Computed values

- V3GeC2 in P6_3/mmc, No. 194, temperature: 1600: PET-OMat, by classical dynamics mean α_L (300–1600 K) from uMLIP molecular dynamics 11.5 ×10⁻⁶ K⁻¹